First-principles data

Compound & Symmetry & Method & Remark & net magnetization [μB per atom] \\
\hline
LaZrN2 & P63/mmc & r2SCAN+rVV10 & - & 0.00 \\
K2NaH3 & P-3m1 & r2SCAN+rVV10 & - & 0.00 \\
Zr2N & P42/mnm & DFT-r2SCAN & - & 0.00 \\
Na3LiGa4Te8 & P-4 & r2SCAN+rVV10 & - & 0.00 \\
HoCuAs2 & P4/nmm & DFT-r2SCAN & 4f moments left out & 0.00 \\
rubidium silicate & Cmcm & DFT-r2SCAN & - & 0.00 \\
Cs6AuPb8 & R-3 & DFT-r2SCAN & - & 0.00 \\
TcBe4C3 & R-3m & DFT-r2SCAN & the magnetic order is undecided & 0.00 \\
Cu3I2Cl & Imm2 & r2SCAN+D4 & - & 0.00 \\
LiGa2Ge2 & P3m1 & r2SCAN+rVV10 & - & 0.00 \\
NpHfN2 & R-3m & DFT-r2SCAN & - & 0.00 \\
Na2ZrTeO6 & P21/c & DFT-r2SCAN & - & 0.00 \\